{"formula": "TiSi", "sg": "Pnma, no. 62", "case": "freestanding (010) thin film (t = 1.09 nm), 6 atomic layers", "xc": "RPBE on rescaled r2SCAN geometries", "remark": "this method missed its lab check on elements' work functions", "electron work function [eV]": 3.81}